First-principles data

DFT (PBEsol) run on BaZrP2 [R-3m], (11-20) surface, 3.9 Å film finished: surface formation energy = 0.71 J/m2
DFT (PBEsol) run on Ge7Si [P-4m2], neutral Ge vacancy (site 1 of 4), 32-atom cell, Si-rich (remark: doubtful) finished: formation energy = 2.67 eV